Calculated properties

When a Lu-on-Sc substitution (LuSc) in InHfSc₂ (space group #123) (1 in 16) is calculated with MACE-MPA-0 (machine-learned potential), the substitutional energy is 0.10 eV.